DFT results

compound, space group, theory, result
ordered GaTe₀.₅Se₀.₅, P3̄m1, PET-OMat-S+D3(BJ) (machine-learned potential), lowest optical phonon at the zone centre (negative if imaginary) 18.54 cm⁻¹
MoPt, Pmma, GGA-PBEsol, density of states within about 0.2 eV of the Fermi level 0.723 states/eV per atom; mean Fermi velocity 3.732 10⁵ m/s